Simulation summary

BaCrSe3 (Pm-3m) by AM05 (remark: not the ground state) → formation energy from the elements -0.88 eV/atom
Ti2Mn4Al3 intermetallic (P-3m1) by PET-OMat-S (machine-learned potential) → formation energy from the elements -0.33 eV/atom
uranium ruthenium carbide U2RuC2 (I4/mmm) by r²SCAN (remark: doubtful) → formation energy from the elements -0.37 eV/atom
CuAgF2 (Pmma) by SevenNet-0 (machine-learned potential) (remark: doubtful: it relaxed to a cell whose proportions differ from the given one's by over 8%) → formation energy from the elements -0.86 eV/atom
Si5Ge3Sn2 (Cm) by PBEsol → formation energy from the elements 0.06 eV/atom
Ni2CuAl3 (P3m1) by r²SCAN → formation energy from the elements -0.21 eV/atom
K2Cu intermetallic (P6/mmm) by BLYP (remark: doubtful: it includes the strain energy of another functional's geometry) → formation energy from the elements 0.28 eV/atom
YAl2BN4 (P2/m) by PET-OMat-S (machine-learned potential) → formation energy from the elements -0.57 eV/atom
BaSrCa4P2Bi2 (I4mm) by HSE06 → formation energy from the elements -1.09 eV/atom
InAl3N2As2 (Cmm2) by OFR2 (remark: doubtful: it relaxed to a cell whose proportions differ from the given one's by over 8%) → formation energy from the elements -0.52 eV/atom
manganese aluminum boride Mn3Al2B2 (Cmmm), ferromagnetic by r²SCAN (remark: doubtful) → formation energy from the elements -0.34 eV/atom
potassium scandium ruthenium oxide K2ScRuO6 (Fm-3m) by PBEsol → formation energy from the elements -1.86 eV/atom